compound & symmetry & method & remark & result \\
\hline
Ir2Te3 & Pbcn & r²SCAN & - & unscreened plasma frequency 0.71 eV; Fermi-surface rms average of v$_F$ 2.75 ×10⁵ m/s; ρ$_{0λ}$ product 295 ×10⁻¹⁶ Ω m²; plasma frequency along the direction where it is lowest 0.58 eV; Drude plasma energy (maximum over directions) 0.89 eV; resistivity–mean free path product along the best axis 218 ×10⁻¹⁶ Ω m² \\
orthorhombic GaAg$_2$S$_3$ & Imm2 & r²SCAN & - & Ag 4d projected DOS at the Fermi level (states/eV per Ag atom) 0.40; Ga 4s projected DOS at the Fermi level (states/eV per Ga atom) 0.003; Ga 4p projected DOS at the Fermi level (states/eV per Ga atom) 0.025; S 3p projected DOS at the Fermi level (states/eV per S atom) 0.66 \\
orthorhombic AlScCa$_2$Se$_5$ & Cmc2$_1$ & r2SCAN shifted to the HSE06 gap & - & long-wavelength refractive index 2.48; high-frequency relative permittivity 6.15; n at 589 nm 2.65; double refraction at long wavelengths 0.026; double refraction for 589 nm light 0.054; photon energy at which the direct absorption coefficient reaches 1 μm⁻¹ 2.83 eV \\
tetragonal AuK$_3$Br$_2$ & I4/mmm & HSE06 & - & calculated E$_g$ 3.5 eV \\
triclinic C$_6$H$_{10}$N$_4$O & P$\bar{1}$ & r2SCAN+rVV10 & - & average net Bader charge per C atom 0.67 e; average net Bader charge per H atom 0.24 e; average net Bader charge per O atom -1.29 e; average net Bader charge per N atom -1.29 e \\
tetragonal Ru$_2$ThSi$_2$ & I4/mmm & r²SCAN & metallic, and in good metals electrons carry most of the heat & K/G 1.80; longitudinal wave velocity 5.67 km/s; transverse wave speed c$_T$ 3.20 km/s; average speed of sound 3.56 km/s; Debye temperature T$_D$ 410 K; κ$_L$,min 1.0 W/(m K) \\
rhombohedral Al$_2$Zn$_2$Cu$_3$ & R$\bar{3}$m & r²SCAN & metallic, and in good metals electrons carry most of the heat & K/G 2.61; longitudinal wave velocity 5.28 km/s; transverse wave speed c$_T$ 2.66 km/s; average speed of sound 2.98 km/s; Debye temperature T$_D$ 370 K; κ$_L$,min 1.0 W/(m K) \\
Cu5PdS4 & Pmmn & r²SCAN & - & volume per atom 16 Å³ per atom \\
Mg2Au5Al & Pbam & r²SCAN & - & unscreened plasma energy of the conduction electrons 6.99 eV; smallest principal Drude plasma energy ħω_p 6.80 eV; −ε′/ε″ (633 nm) 1.4; percentage of solar radiation absorbed by an opaque slab 20 %; daylight transmittance of a 10 nm film 24 %; width of the hyperbolic frequency range 0.00 eV \\
trigonal MoP$_2$O$_8$ & P$\bar{3}$m1 & r2SCAN+rVV10 shifted to the HSE06 gap & - & long-wavelength refractive index 2.32; high-frequency relative permittivity 5.38; n at 589 nm 2.68; double refraction at long wavelengths 0.052; double refraction for 589 nm light 0.151; photon energy at which the direct absorption coefficient reaches 1 μm⁻¹ 2.24 eV \\
monoclinic ZnZr$_2$Si$_2$ & C2/m & r²SCAN & - & electron occupation of the 4d subshell per zirconium atom 3.3; mean energy of the filled zirconium 4d states measured from the Fermi level -2.36 eV; electron occupation of the 3d subshell per zinc atom 9.9; mean energy of the filled zinc 3d states measured from the Fermi level -8.21 eV; electron occupation of the 3p subshell per silicon atom 3.2; mean energy of the filled silicon 3p states measured from the Fermi level -3.80 eV \\
monoclinic Fr$_2$TlBiCl$_6$ & No. 14 & r2SCAN+rVV10 & - & average net Bader charge per Fr atom 0.90 e; average net Bader charge per Tl atom 0.75 e; average net Bader charge per Bi atom 1.74 e; average net Bader charge per Cl atom -0.71 e \\